Calculated properties

| Formula | Space group | System | Method | Result | measured |
|---|---|---|---|---|---|
| Mn₁₉Pb₄As₁₀ (manganese lead arsenide) | P-3m1 | - | r2SCAN | density ρ 6.85 g/cc; energy of cohesion 3.33 eV/atom; electronic density of states at the Fermi level N(E_F) 0.40 per eV per atom | - |
| KAg5Te3 | P42/mnm | - | r2SCAN+rVV10 | density ρ 6.95 g/cc; E_hull (compound itself excluded from the hull) 11 meV atom⁻¹; energy of cohesion 3.01 eV/atom | - |
| Sn2WO4 | Pnc2 | - | r2SCAN+rVV10 | density ρ 7.33 g/cc; E_hull (compound itself excluded from the hull) 35 meV atom⁻¹; energy of cohesion 5.56 eV/atom; electronic density of states at the Fermi level N(E_F) 0.11 per eV per atom | - |
| Bi₂FeTe₅ (bismuth iron telluride) | C2/m | - | r2SCAN+rVV10 | density ρ 7.06 g/cc; E_hull (compound itself excluded from the hull) 50 meV atom⁻¹; energy of cohesion 2.97 eV/atom | - |
| ThVN₃ (thorium vanadium nitride) | R3m | - | r2SCAN | density ρ 9.10 g/cc; energy of cohesion 6.44 eV/atom | - |
| TbH₃ (terbium hydride) | Pm-3n | - | r2SCAN | density ρ 7.60 g/cc; E_hull (compound itself excluded from the hull) 62 meV atom⁻¹ | TbH3 (hexagonal, P-3c1): density = 6.81 g/cm³ |
| Nb₅VS₈ (niobium vanadium sulfide) | Pmna | - | r2SCAN | density ρ 5.21 g/cc; E_hull (compound itself excluded from the hull) 34 meV atom⁻¹; energy of cohesion 5.62 eV/atom; electronic density of states at the Fermi level N(E_F) 0.18 per eV per atom | - |
| ordered CuTe₀.₂S₀.₈ | Pc | - | r2SCAN+rVV10 | density ρ 5.26 g/cc; E_hull (compound itself excluded from the hull) 14 meV atom⁻¹; energy of cohesion 3.78 eV/atom; electronic density of states at the Fermi level N(E_F) 0.65 per eV per atom | - |
| Y₂FeS₄ (yttrium iron sulfide) | Cm | - | r2SCAN+rVV10 | density ρ 4.06 g/cc; E_hull (compound itself excluded from the hull) 75 meV atom⁻¹; energy of cohesion 5.51 eV/atom | - |
| BaLaMnF₇ (barium lanthanum manganese fluoride) | P2₁/c | - | r2SCAN+U | density ρ 5.30 g/cc; E_hull (compound itself excluded from the hull) 17 meV atom⁻¹ | - |
| Co₂GeO₅ | Pnma | - | r2SCAN+U | density ρ 5.00 g/cc; E_hull (compound itself excluded from the hull) 130 meV atom⁻¹ | - |
| Sc₂AlN₃ (scandium aluminum nitride) | P-3m1 | - | r2SCAN | density ρ 4.25 g/cc; E_hull (compound itself excluded from the hull) 138 meV atom⁻¹; energy of cohesion 6.19 eV/atom | - |
| NiIr7 | Fm-3m | - | r2SCAN | density ρ 20.95 g/cc; E_hull (compound itself excluded from the hull) 19 meV atom⁻¹; energy of cohesion 6.80 eV/atom; electronic density of states at the Fermi level N(E_F) 0.74 per eV per atom | - |
| NaLiS (sodium lithium sulfide) | P-62m | - | r2SCAN+rVV10 | density ρ 2.02 g/cc; E_hull (compound itself excluded from the hull) 40 meV atom⁻¹; energy of cohesion 3.31 eV/atom | - |
| Rh2GeS5 | C2 | - | r2SCAN+rVV10 | density ρ 4.71 g/cc; energy of cohesion 4.40 eV/atom | - |
| BeHf₂O₄ (beryllium hafnium oxide) | I4/mmm | - | PBEsol | density ρ 10.95 g/cc; E_hull (compound itself excluded from the hull) 638 meV atom⁻¹; electronic density of states at the Fermi level N(E_F) 0.49 per eV per atom | - |
| AgTaS₃ (silver tantalum sulfide) | Cmcm | - | r2SCAN | density ρ 6.87 g/cc; E_hull (compound itself excluded from the hull) 12 meV atom⁻¹; energy of cohesion 4.71 eV/atom; electronic density of states at the Fermi level N(E_F) 0.01 per eV per atom | AgTaS3 (phase not stated): density = 6.82 g/cm³ (orthorhombic, layered) |
| HfAsTe | Immm | - | r2SCAN+rVV10 | density ρ 9.15 g/cc; E_hull (compound itself excluded from the hull) 5 meV atom⁻¹; energy of cohesion 5.01 eV/atom; electronic density of states at the Fermi level N(E_F) 0.12 per eV per atom | - |
| NiSi₂S₅ | Pnma | NM calculation | r2SCAN+rVV10 | density ρ 2.78 g/cc; energy of cohesion 4.37 eV/atom | - |
| Ca3Mg2As2S2 | R3m | - | r2SCAN | density ρ 2.94 g/cc; energy of cohesion 3.92 eV/atom | - |
| Ti₄O₃N₂ | Pmmn | - | r2SCAN | density ρ 4.90 g/cc; E_hull (compound itself excluded from the hull) 19 meV atom⁻¹; energy of cohesion 6.70 eV/atom; electronic density of states at the Fermi level N(E_F) 0.40 per eV per atom | - |
| HfTa₂O₇ (hafnium tantalum oxide) | Cm | - | r2SCAN+rVV10 | density ρ 7.74 g/cc; E_hull (compound itself excluded from the hull) 60 meV atom⁻¹; energy of cohesion 7.62 eV/atom | - |
| Ti₆MnGe (titanium manganese germanide) | R3m | - | r2SCAN | density ρ 5.39 g/cc; E_hull (compound itself excluded from the hull) 120 meV atom⁻¹; energy of cohesion 4.56 eV/atom; electronic density of states at the Fermi level N(E_F) 0.38 per eV per atom | - |
| Cu₂WO₆ (copper tungsten oxide) | P4₂/mnm | - | r2SCAN+U | density ρ 7.33 g/cc; E_hull (compound itself excluded from the hull) 166 meV atom⁻¹ | - |
| Al₃O₄ (aluminum oxide) | C2/m | - | r2SCAN | density ρ 3.31 g/cc; E_hull (compound itself excluded from the hull) 53 meV atom⁻¹; energy of cohesion 6.26 eV/atom; electronic density of states at the Fermi level N(E_F) 0.03 per eV per atom | - |
| Tl₅Si₂ (thallium silicide) | Cmmm | - | r2SCAN | density ρ 9.37 g/cc; E_hull (compound itself excluded from the hull) 36 meV atom⁻¹; energy of cohesion 2.79 eV/atom; electronic density of states at the Fermi level N(E_F) 0.35 per eV per atom | - |
| MgSnN2 | R-3m | - | r2SCAN | density ρ 6.34 g/cc; energy of cohesion 4.07 eV/atom | - |
| Ta₃Te (tantalum telluride) | C2/m | - | r2SCAN | density ρ 12.42 g/cc; E_hull (compound itself excluded from the hull) 61 meV atom⁻¹; energy of cohesion 6.68 eV/atom; electronic density of states at the Fermi level N(E_F) 0.87 per eV per atom | - |
| LiMgP (lithium magnesium phosphide) | P6₃mc | - | r2SCAN | density ρ 1.91 g/cc; E_hull (compound itself excluded from the hull) 102 meV atom⁻¹; energy of cohesion 3.03 eV/atom | - |
| Ti2Ge2O5 | P21 | - | r2SCAN+U | density ρ 4.66 g/cc; E_hull (compound itself excluded from the hull) 78 meV atom⁻¹; electronic density of states at the Fermi level N(E_F) 0.04 per eV per atom | - |
| TiMoO₄F₂ | P1 | - | r2SCAN+rVV10 | density ρ 4.03 g/cc; E_hull (compound itself excluded from the hull) 25 meV atom⁻¹; energy of cohesion 5.83 eV/atom | - |
| CrMnAsF | Pmmn | - | r2SCAN+rVV10 | density ρ 5.56 g/cc; electronic density of states at the Fermi level N(E_F) 0.07 per eV per atom | - |